{"compound": "W-Co compound WCo5", "space_group": "Cmmm", "system": "+1.2% equibiaxial strain in (001)", "method": "DFT-PBEsol", "longest distance from Co to its first shell of neighbours [Å]": 2.548, "strain normal to the (001) plane [%]": -1.323}
{"compound": "AlGa4As3Sb2", "space_group": "Imm2", "method": "SevenNet-0+D3(BJ) (machine-learned potential)", "remark": "without LO-TO splitting", "highest zone-center phonon [cm-1]": 315}
{"compound": "Ti2Al5", "space_group": "R-3m", "method": "DFT (r2SCAN)", "volume [Å³/atom]": 16}
{"compound": "arsenic monosulfide", "space_group": "C2/c", "system": "under 3 GPa pressure", "method": "DFT (LDA)", "hole mass (harmonic mean over directions) [m_e]": 0.487}